{"compound": "calcium- and zirconium-codoped wurtzite GaN, with 16.7% and 16.7% of cation sites occupied, respectively", "system": "(0001) film, biaxial strain ε = +2%, one Ga32Ca8Zr8N48 quasirandom cell, no domain walls", "method": "PBEsol", "remark": "not checked against measurements", "elastic constant C11 [GPa]": 217, "elastic constant C12 [GPa]": 107, "elastic constant C13 [GPa]": 98, "elastic constant C33 [GPa]": 174, "elastic constant C44 [GPa]": 69}
{"compound": "polar orthorhombic (Pca21) Hf0.75Zr0.25O2 with Ge on 6.25% of the cation sites", "system": "stress-free, one quasi-random Hf23Zr7Ge2O64 cell, single domain, axis 1 the long one and 3 along the polarization as counted from fluorite", "method": "LDA", "remark": "not checked against measurements", "elastic constant C11 [GPa]": 358, "elastic constant C22 [GPa]": 396, "elastic constant C33 [GPa]": 397, "elastic constant C23 [GPa]": 139, "elastic constant C13 [GPa]": 116, "elastic constant C12 [GPa]": 141}
{"compound": "polar orthorhombic (Pca21) HfO2 with Mg on 6.25% of the cation sites and W on 6.25% of the cation sites", "system": "zero stress, single Hf28Mg2W2O64 SQS, single domain, axis 1 ∥ long axis, axis 3 ∥ P (fluorite reference)", "method": "r²SCAN", "remark": "not checked against measurements", "elastic constant C11 [GPa]": 324, "elastic constant C22 [GPa]": 389, "elastic constant C33 [GPa]": 387, "elastic constant C23 [GPa]": 122, "elastic constant C13 [GPa]": 87, "elastic constant C12 [GPa]": 122}
{"compound": "polar orthorhombic (Pca21) ZrO2 with Ce on 12.5% of the cation sites, with the dopants filling adjacent cation planes in turn, normal to the polar phase's a axis", "system": "stress-free, Zr28Ce4O64 cell, single domain, axis 1 the long one and 3 along the polarization as counted from fluorite", "method": "r²SCAN+rVV10", "remark": "not checked against measurements", "elastic constant C11 [GPa]": 349, "elastic constant C22 [GPa]": 366, "elastic constant C33 [GPa]": 345, "elastic constant C23 [GPa]": 120, "elastic constant C13 [GPa]": 108, "elastic constant C12 [GPa]": 145}
{"compound": "Pca2₁ HfO2 with 6.25% La on cation sites and 3.12% H on anion sites", "system": "zero stress, single Hf30La2O62H2 SQS, single domain, axis 1 ∥ long axis, axis 3 ∥ P (fluorite reference)", "method": "r²SCAN", "remark": "not checked against measurements", "elastic constant C11 [GPa]": 349, "elastic constant C22 [GPa]": 384, "elastic constant C33 [GPa]": 379, "elastic constant C23 [GPa]": 128, "elastic constant C13 [GPa]": 102, "elastic constant C12 [GPa]": 137}
{"compound": "wurtzite GaN containing 4.17 at.% iron relative to total cations", "system": "σ = 0, monodomain, single SQS configuration, Ga46Fe2N48", "method": "PBEsol", "remark": "not checked against measurements", "elastic constant C11 [GPa]": 338, "elastic constant C12 [GPa]": 129, "elastic constant C13 [GPa]": 96, "elastic constant C33 [GPa]": 374, "elastic constant C44 [GPa]": 89}
{"compound": "polar orthorhombic (Pca21) HfO2 with Ca on 6.25% of the cation sites and Ta on 12.5% of the cation sites", "system": "zero stress, single Hf26Ta4Ca2O64 SQS, single domain, axis 1 ∥ long axis, axis 3 ∥ P (fluorite reference)", "method": "HSE06", "remark": "not checked against measurements", "elastic constant C11 [GPa]": 322, "elastic constant C22 [GPa]": 402, "elastic constant C33 [GPa]": 399, "elastic constant C23 [GPa]": 130, "elastic constant C13 [GPa]": 96, "elastic constant C12 [GPa]": 124}
{"compound": "polar Pca2₁ HfO2 containing Mg on 6.25% of cation sites together with compensating O-site vacancies on 3.12% of O sites", "system": "film orientation (111), biaxial strain -2%, alloy model: one Hf30Mg2O62 SQS, domain state: single, tensor axes: 1 = long axis, 3 = P direction from the fluorite reference", "method": "r²SCAN", "remark": "not checked against measurements", "elastic constant C11 [GPa]": 401, "elastic constant C22 [GPa]": 410, "elastic constant C33 [GPa]": 417, "elastic constant C23 [GPa]": 143, "elastic constant C13 [GPa]": 128, "elastic constant C12 [GPa]": 163}
{"compound": "polar orthorhombic (Pca21) HfO2 with Ca on 3.12% of the cation sites and Mo on 3.12% of the cation sites", "system": "zero stress, single Hf30CaMoO64 SQS, single domain, axis 1 ∥ long axis, axis 3 ∥ P (fluorite reference)", "method": "r²SCAN+rVV10", "remark": "not checked against measurements", "elastic constant C11 [GPa]": 371, "elastic constant C22 [GPa]": 398, "elastic constant C33 [GPa]": 387, "elastic constant C23 [GPa]": 128, "elastic constant C13 [GPa]": 107, "elastic constant C12 [GPa]": 141}